Simulation summary

r²SCAN run on Sn2SbBr (space group P-6m2), (11-20) surface plane, film thickness 4.3 Å finished: surface energy γ = 0.25 J m⁻²
RPBE run on CdHgSeTe (space group R3m), (11-20) surface, 4.5 Å film (remark: doubtful: it includes the strain energy of another functional's geometry) finished: surface energy γ = 0.07 J m⁻²
GGA-PBEsol run on RuRh (space group R-3m), (11-20) surface plane, film thickness 6.7 Å finished: surface energy γ = 3.12 J m⁻²
GGA-PBE run on Ga3AlN2P2 (space group Cm), (010) surface, 8.8 Å film (remark: doubtful: it includes the strain energy of another functional's geometry) finished: surface energy γ = 0.82 J m⁻²
GGA-PBEsol run on Co2NiSi6 (space group I4/mmm), (1 0 0) surface plane, film thickness 7.5 Å finished: surface energy γ = 1.88 J m⁻²
LDA run on AgNiSn2 (space group P-3m1), (10-10) surface, 3.6 Å film finished: surface energy γ = 1.19 J m⁻²
LDA run on TaW (space group Cmme), (0 1 0) surface plane, film thickness 9.2 Å (remark: doubtful: it includes the strain energy of another functional's geometry) finished: surface energy γ = 3.12 J m⁻²
MACE-MPA-0 (machine-learned potential) run on ScTiN2 (space group Pmmn), (0 1 0) surface plane, film thickness 8.8 Å finished: surface energy γ = 1.45 J m⁻²
MACE-MPA-0 (machine-learned potential) run on ilmenite MgSnO3, (0001) surface plane, film thickness 14.3 Å finished: surface energy γ = 1.01 J m⁻²
r²SCAN run on ordered Hf0.5Zr0.5 (space group P-6m2), (11-20) surface plane, film thickness 7.9 Å (remark: doubtful: it includes the strain energy of another functional's geometry) finished: surface energy γ = 1.87 J m⁻²
GGA-PBE run on MgSiO3 (space group C2/m), (1 0 0) surface plane, film thickness 15.6 Å finished: surface energy γ = 0.92 J m⁻²
GGA-PBE run on RuFe2Ni (space group P4/mmm), (1 1 0) surface plane, film thickness 6.3 Å finished: surface energy γ = 2.09 J m⁻²
GGA-PBE run on dhcp Co (space group P63/mmc), (0001) surface plane, film thickness 10.1 Å finished: surface energy γ = 2.12 J m⁻²; vs lab value: Co (Fm-3m): mean surface energy 1.95 J/m² (solid-vapour, near melting point)
RPBE run on GaBAs2 (space group R3m), (11-20) surface, 7.4 Å film (remark: doubtful: it includes the strain energy of another functional's geometry) finished: surface energy γ = 0.27 J m⁻²
GGA-PBE run on zinc blende AlP, (1 1 0) surface plane, film thickness 3.9 Å finished: surface energy γ = 0.71 J m⁻²
SevenNet-l3i5 (machine-learned potential) run on Li2ZnSi3 (space group P3m1), (11-20) surface plane, film thickness 8.1 Å finished: surface energy γ = 0.43 J m⁻²
GGA-PBEsol run on hcp Zn (space group P63/mmc), (0001) surface plane, film thickness 20.9 Å finished: surface energy γ = 0.49 J m⁻²; vs lab value: surface energy 0.575 J/m² (hcp, single crystal, (0001) face, cleavage)
r²SCAN run on LiPd2Sn (space group Fm-3m), (1 1 0) surface plane, film thickness 6.6 Å finished: surface energy γ = 0.98 J m⁻²
BLYP run on NiSi (space group Pmmn), (0 1 0) surface plane, film thickness 8.1 Å finished: surface energy γ = 1.01 J m⁻²
GGA-PBE run on TiSiC2 (space group P63mc), (11-20) surface plane, film thickness 6.4 Å finished: surface energy γ = 1.79 J m⁻²
vdW-DF-cx run on InGaS3 (space group R32), (10-10) surface, 5.5 Å film (remark: doubtful: it includes the strain energy of another functional's geometry) finished: surface energy γ = 0.38 J m⁻²
MACE-MPA-0 (machine-learned potential) run on ordered Sc0.5In0.5N (space group C2/m), (1 0 0) surface plane, film thickness 6.9 Å finished: surface energy γ = 0.85 J m⁻²
vdW-DF-cx run on FeCo3 (space group Pm-3m), (111) surface, 6.0 Å film (remark: doubtful: it includes the strain energy of another functional's geometry) finished: surface energy γ = 2.87 J m⁻²
GGA-PBE run on Ge3C (space group P63mc), (11-20) surface plane, film thickness 7.3 Å finished: surface energy γ = 0.54 J m⁻²
PET-OMAD-S (machine-learned potential) run on In2AlP3 (space group Imm2), (1 0 0) surface plane, film thickness 8.1 Å finished: surface energy γ = 0.78 J m⁻²
r²SCAN run on WRuN (space group P4/nmm), (1 0 0) surface plane, film thickness 5.7 Å (remark: doubtful: it includes the strain energy of another functional's geometry) finished: surface energy γ = 2.38 J m⁻²
MACE-MPA-0 (machine-learned potential) run on MgZn2O3 (space group P3m1), (11-20) surface plane, film thickness 4.9 Å finished: surface energy γ = 1.11 J m⁻²
GGA-PBE run on YSc2In3N6 (space group C2/m), (100) surface, 13.9 Å film (remark: doubtful: it includes the strain energy of another functional's geometry) finished: surface energy γ = 0.98 J m⁻²
PET-OMat-S (machine-learned potential) run on Nb2VSi6 (space group C222), (0 0 1) surface plane, film thickness 13.0 Å finished: surface energy γ = 1.86 J m⁻²
PET-OMAD-S (machine-learned potential) run on MgZn2S2Se (space group P3m1), (11-20) surface, 4.0 Å film finished: surface energy γ = 0.35 J m⁻²
SevenNet-0 (machine-learned potential) run on ordered Ge0.5Si0.5O2 (space group Cmmm), (1 0 0) surface plane, film thickness 6.1 Å finished: surface energy γ = 0.79 J m⁻²
PET-OMAD-S (machine-learned potential) run on ordered CdS0.5Te0.5 (space group P3m1), (11-20) surface plane, film thickness 4.3 Å finished: surface energy γ = 0.21 J m⁻²